Simulation summary

Compound & Symmetry & System & Functional & Remark & Surface energy per unit area [J m-2] \\
\hline
Mn3Cu(001) surface & C2/m & - & r²SCAN & - & 2.0 \\
Ag2Ga2Se3S(110) surface & C2 & - & r2SCAN+rVV10 & - & 0.5 \\
CuInSnS4(110) surface & P4122 & - & r2SCAN+rVV10 & - & 0.6 \\
CaCu2Si2 & I4/mmm & (103) surface & r²SCAN & - & 1.2 \\
Fe5Pd7(001) surface & P4/mmm & - & PBEsol & - & 1.9 \\
BaCa7Ta12O38(0001) surface & R3 & - & r²SCAN & - & 0.9 \\
Y2Co7(01-12) surface & R-3m & - & r²SCAN & - & 1.8 \\
Sc4SeS3(010) surface & Cmmm & - & r2SCAN+rVV10 & - & 0.8 \\
Sc3BO6(021) surface & Pnma & - & r2SCAN+rVV10 & - & 1.6 \\
La3Pd4Ge4 & Immm & (112) surface & r²SCAN & - & 1.1 \\
Sc4TeS2 & R-3m & (10-17) surface & r²SCAN & - & 0.7 \\
Hf5B6(010) surface & Cmmm & - & r²SCAN & - & 2.0 \\
Mg2Cu3Si & P63/mmc & (11-23) surface & r²SCAN & - & 1.4 \\
Ca2Fe7O11 & C2/m & (10-2) surface & r2SCAN+U+rVV10 & - & 1.3 \\
Hf4PbC3 & P63/mmc & (0001) surface & r2SCAN+rVV10 & - & 1.8 \\
K6Si2O7(11-1) surface & P21/c & - & r²SCAN & - & 0.5 \\
NbTe3(100) surface & P21/m & - & rev-vdW-DF2 & perhaps lowered by a distortion & 0.1 \\
B2 FeCo(210) surface & - & - & RPBE & - & 2.3 \\
WOs3 & P63/mmc & (10-13) surface & r2SCAN+rVV10 & - & 3.8 \\
La7Ru3(011) surface & Pnma & - & r2SCAN+rVV10 & - & 0.9 \\
U2Ni21B6 & Fm-3m & (110) surface, no spin & RPBE & - & 2.0 \\
ZrNi4In(210) surface & F-43m & treated as non-magnetic & PBEsol & - & 2.2 \\
SrLaMgRuO6 & Pc & (111) surface & r²SCAN & - & 1.4 \\
HgZn15Si8O40(021) surface & P1 & - & r²SCAN & - & 0.7 \\